First-principles data

We ran ωB97M-V//ωB97X-D3(BJ) on gaseous CCl4 (name: carbon tetrachloride) and found that its Cl(3p) component of the excess-electron orbital of the anion at a strongly stretched geometry is 52 %, its C(2p) component of the excess-electron orbital of the anion at a strongly stretched geometry is 30 %, its C(2s) component of the excess-electron orbital of the anion at a strongly stretched geometry is 11 %, its share of the extra electron's orbital in the much stretched anion that lies outside the free atoms' occupied shells is 6 % and its root-mean-square radius of the extra electron's orbital in the much stretched anion is 2.0 Å.